Computed values

crystal, system, method, remark, effective correlation energy U_eff [eV]
intact O2 molecule in the interstitial space of amorphous In–Ga–Zn oxide (In/Ga/Zn = 10/1/1), "void-edge site that at charge 0 holds triplet O2 bound end-on to Zn, O–Zn = 2.49 Å, distal O not bonded to a metal", HISS, "a learned potential made the glass; not checked against measurements, and a related check on crystals missed; one site in one model; includes a lasting rearrangement of the glass", -0.72